Simulation summary

| Compound | Space group | System | Method | Remark | Result |
|---|---|---|---|---|---|
| As2Bi4GaIn5 | C2 | on the lattice of In5GaAs2Sb4 | r²SCAN | - | ⟨dNN⟩ 2.637 Å; average distance from the Bi site to its 4 nearest neighbors 2.828 Å |
| Ca3Ga6LiRu2 | R3m | - | optB88-vdW | doubtful: it includes the strain energy of another functional's geometry | formation energy per atom -0.40 eV atom⁻¹ |